formation of [ReO2Cl2(OH)(H2O)] and H2O from [ReO3Cl(H2O)2], Cl⁻ and H⁺ in aqueous solution by ωB97M-V/C-PCM//B3LYP-D4 with no outer waters and a literature proton hydration energy (remark: not checked against measurements, and ωB97M-V/SMD's mean absolute error on binding constants is 8.1 log units) -> log K at 25 °C -9.5
reaction [Si(OH)4] + C4H6O6 ⇌ [Si(C4H5O6)(OH)3] + H2O in aqueous solution, ligand, in any protonation state: L-tartrate by ωB97M-V/SMD//B3LYP-D4 with 12 explicit outer waters plus a DLPNO-CCSD(T) correction found without them (remark: not checked against measurements, and ωB97M-V/SMD's mean absolute error on binding constants is 1.8 log units) -> log K at 25 °C 0.5
the aqueous equilibrium [WO2F(OH)(H2O)2] + HF ⇌ [WO2F2(H2O)2] + H2O by PBE0-D3(BJ)/SMD//B3LYP-D4 with no outer waters (remark: not checked against measurements, and ωB97M-V/SMD's mean absolute error on binding constants is 8.1 log units) -> log K at 25 °C 4.9
reaction [SbF(OH)5]⁻ + HF ⇌ [SbF2(OH)4]⁻ + H2O in aqueous solution by ωB97M-V/SMD//B3LYP-D4 with 12 explicit outer waters (remark: not checked against measurements, and ωB97M-V/SMD's mean absolute error on binding constants is 1.8 log units) -> log K at 25 °C 4.9, standard reaction Gibbs energy at 25 °C -27.8 kJ/mol
aqueous ligand exchange reaction [Sn(HO2)2(OH)4]²⁻ + H2O2 → [Sn(HO2)3(OH)3]²⁻ + H2O, ligand, in any protonation state: peroxide by ωB97M-V/SMD//B3LYP-D4 with 12 explicit outer waters plus a DLPNO-CCSD(T) correction found without them (remark: not checked against measurements, and ωB97M-V/SMD's mean absolute error on binding constants is 1.8 log units) -> log K at 25 °C 2.2
reaction [Si(OH)4] + C2H4O2 ⇌ [Si(C2H3O2)(OH)3] + H2O in aqueous solution, ligand, in any protonation state: acetate by PBE0-D3(BJ)/SMD//B3LYP-D4 with 12 explicit outer waters (remark: not checked against measurements, and ωB97M-V/SMD's mean absolute error on binding constants is 1.8 log units) -> log K at 25 °C -3.2
reaction [Sn(OH)4(H2O)2] + C6H8O7 ⇌ [Sn(C6H6O7)(OH)2(H2O)2] + 2 H2O in aqueous solution, ligand, in any protonation state: citrate by ωB97M-V/SMD//B3LYP-D4 with 12 explicit outer waters (remark: not checked against measurements, and ωB97M-V/SMD's mean absolute error on binding constants is 1.8 log units) -> log K at 25 °C 5.6, standard reaction Gibbs energy at 25 °C -32.2 kJ/mol
formation of [CrO2Cl(OH)] and H2O from [CrO2(OH)2], Cl⁻ and H⁺ in aqueous solution by r²SCAN-D4/SMD//B3LYP-D4 with no outer waters and a literature proton hydration energy (remark: not checked against measurements, and ωB97M-V/SMD's mean absolute error on binding constants is 8.1 log units) -> log K at 25 °C 3.3
formation of [Zr(NCS)(OH)3(H2O)2] from [Zr(OH)4(H2O)2], NCS⁻ and H⁺ in aqueous solution with release of H2O, ligand, in any protonation state: thiocyanate by LC-ωPBE-D3(BJ)/SMD//B3LYP-D4 with no outer waters and a literature proton hydration energy (remark: not checked against measurements, and ωB97M-V/SMD's mean absolute error on binding constants is 8.1 log units) -> log K at 25 °C 11.1
aqueous-phase reaction [TiO(H2O)5]²⁺ + C2H8O7P2 → [Ti(C2H7O7P2)(OH)(H2O)3]²⁺ + 2 H2O, ligand, in any protonation state: 1-hydroxyethane-1,1-diphosphonate by LC-ωPBE-D3(BJ)/SMD//B3LYP-D4 with no outer waters (remark: not checked against measurements, and ωB97M-V/SMD's mean absolute error on binding constants is 8.1 log units) -> log K at 25 °C 4.6
aqueous ligand exchange reaction [SiO2F(OH)]²⁻ + HF → [SiO2F2]²⁻ + H2O by LC-ωPBE-D3(BJ)/SMD//B3LYP-D4 with no outer waters (remark: not checked against measurements, and ωB97M-V/SMD's mean absolute error on binding constants is 8.1 log units) -> log K at 25 °C 9.2
the aqueous equilibrium [TaO(OH)3(H2O)2] + HSO3⁻ + H⁺ ⇌ [Ta(SO3)(OH)3(H2O)] + 2 H2O, ligand, in any protonation state: sulfite by ωB97M-V/SMD//B3LYP-D4 with 12 explicit outer waters plus a DLPNO-CCSD(T) correction found without them (remark: not checked against measurements, and ωB97M-V/SMD's mean absolute error on binding constants is 1.8 log units) -> log K at 25 °C 3.7
reaction [Hf(OH)4(H2O)2] + HNO2 ⇌ [Hf(NO2)(OH)3(H2O)2] + H2O in aqueous solution, ligand, in any protonation state: nitrite by PBE0-D3(BJ)/SMD//B3LYP-D4 with no outer waters (remark: not checked against measurements, and ωB97M-V/SMD's mean absolute error on binding constants is 8.1 log units) -> log K at 25 °C 5.8
formation of [Sn(SO4)(OH)2(H2O)3] from [Sn(OH)4(H2O)2], HSO4⁻ and H⁺ in aqueous solution with release of H2O, ligand, in any protonation state: sulfate by ωB97M-V/C-PCM//B3LYP-D4 with no outer waters and a literature proton hydration energy (remark: not checked against measurements, and ωB97M-V/SMD's mean absolute error on binding constants is 8.1 log units) -> log K at 25 °C 2.1
reaction [NbOF(OH)2(H2O)2] + HF ⇌ [NbOF2(OH)(H2O)2] + H2O in aqueous solution by r²SCAN-D4/SMD//B3LYP-D4 with no outer waters (remark: not checked against measurements, and ωB97M-V/SMD's mean absolute error on binding constants is 8.1 log units) -> log K at 25 °C 8.6
reaction [VO2(OH)2]⁻ + H3PO4 ⇌ [VO2(H2PO4)(OH)]⁻ + H2O in aqueous solution, ligand, in any protonation state: phosphate by DLPNO-CCSD(T)/CBS//B3LYP-D4 plus ωB97M-V/SMD solvation with no outer waters (remark: not checked against measurements, and ωB97M-V/SMD's mean absolute error on binding constants is 8.1 log units; a large T1 diagnostic) -> log K at 25 °C 5.5
reaction [WO3(OH)]⁻ + C4H6O6 ⇌ [WO2(C4H4O6)(OH)]⁻ + H2O in aqueous solution, ligand, in any protonation state: L-tartrate by r²SCAN-D4/SMD//B3LYP-D4 with no outer waters (remark: not checked against measurements, and ωB97M-V/SMD's mean absolute error on binding constants is 8.1 log units) -> log K at 25 °C 7.3
reaction [Si(OH)4] + C6H6O2 ⇌ [Si(C6H5O2)(OH)3] + H2O in aqueous solution, ligand, in any protonation state: catecholate by PBE0-D3(BJ)/SMD//B3LYP-D4 with no outer waters (remark: not checked against measurements, and ωB97M-V/SMD's mean absolute error on binding constants is 8.1 log units) -> log K at 25 °C -3.5
reaction [Ti(C2H3O2)(OH)3(H2O)] + C2H4O2 ⇌ [TiO(C2H3O2)2(H2O)2] + H2O in aqueous solution, ligand, in any protonation state: acetate by ωB97M-V/C-PCM//B3LYP-D4 with no outer waters (remark: not checked against measurements, and ωB97M-V/SMD's mean absolute error on binding constants is 8.1 log units) -> log K at 25 °C 0.4
the aqueous equilibrium [VO2(H2O)4]⁺ + H2O2 ⇌ [VO(O2)(H2O)4]⁺ + H2O, ligand, in any protonation state: peroxide by r²SCAN-D4/SMD//B3LYP-D4 with no outer waters (remark: not checked against measurements, and ωB97M-V/SMD's mean absolute error on binding constants is 8.1 log units) -> log K at 25 °C 9.1
aqueous-phase reaction [Hf(OH)2(H2O)6]²⁺ + C2H2O4 → [Hf(C2O4)(H2O)6]²⁺ + 2 H2O, ligand, in any protonation state: oxalate by PBE0-D3(BJ)/SMD//B3LYP-D4 with 12 explicit outer waters (remark: not checked against measurements, and ωB97M-V/SMD's mean absolute error on binding constants is 1.8 log units) -> log K at 25 °C 13.8
aqueous complexation reaction [TiO(H2O)5]2+ + C2H2O4 = [TiO(C2H2O4)(H2O)4]2+ + H2O, ligand, in any protonation state: oxalate by r²SCAN-D4/SMD//B3LYP-D4 with no outer waters (remark: not checked against measurements, and ωB97M-V/SMD's mean absolute error on binding constants is 8.1 log units) -> log K at 25 °C -4.0
the aqueous equilibrium [Ge(OH)6]²⁻ + C3H4O4 ⇌ [Ge(C3H2O4)(OH)4]²⁻ + 2 H2O, ligand, in any protonation state: malonate by LC-ωPBE-D3(BJ)/SMD//B3LYP-D4 with no outer waters (remark: not checked against measurements, and ωB97M-V/SMD's mean absolute error on binding constants is 8.1 log units) -> log K at 25 °C 21.6
aqueous equilibrium [Ti(OH)4(H2O)2] + H3P2O7⁻ + H⁺ ⇌ [TiO(H2P2O7)(H2O)3] + 2 H2O, ligand, in any protonation state: pyrophosphate by r²SCAN-D4/SMD//B3LYP-D4 with 12 explicit outer waters (remark: not checked against measurements, and ωB97M-V/SMD's mean absolute error on binding constants is 1.8 log units; a species often fell apart among outer waters) -> log K at 25 °C 7.8